| formula | case | method | remark | net s spin on the atom (in its PAW sphere) [electrons] | net p spin on the atom (in its PAW sphere) [electrons] | net d spin on the atom (in its PAW sphere) [electrons] |
|---|---|---|---|---|---|---|
| low-density a-InGaZnO4 model with ρ = 5.53 g·cm⁻³ | In atom (neighbours O at 2.03, 2.05, 2.22, 2.26, 2.27 and 2.60 Å; nearest metal Zn at 3.13 Å; 4.59 Å from the defect) at an O vacancy holding one H (charge 0; as H on metal; the missing O was bonded to 2 In and 1 Ga; nearest metals In at 1.7 Å, In at 2.1 Å, Ga at 2.9 Å, Zn at 3.0 Å and Ga at 3.1 Å) | HSE06 on r2SCAN geometries | a learned potential made the glass; it may ionize in a larger cell; this form is never the stable one in HSE06 | 0.002 | 0.000 | 0.000 |